We ran r2SCAN meta-GGA on tungsten at the Σ5 (210)[001] symmetric tilt grain boundary in fcc iridium (solute on the Ir site 2.8 Å away from the interface plane, boundary area of 0.83 nm² per solute atom) (remark: this method missed its lab check) and found that its segregation energy from a substitutional site in bulk Ir (negative if bound) is -0.11 eV.
When Zn at the Ir/TiN coincidence phase boundary with (111) planes facing each other and N-terminated TiN (minimum-energy interstitial site, 1 solute atom/1.02 nm², supercell matching 16:13 surface cells, rotation θ = 13.9°, ε(TiN) = 0.8%, 0.8%) is calculated with r2SCAN meta-GGA (remark: not checked against measurements; an idealized interface, with no sites tried inside the TiN), the segregation energy from a substitutional site in bulk Ir (negative if bound) is -0.84 eV.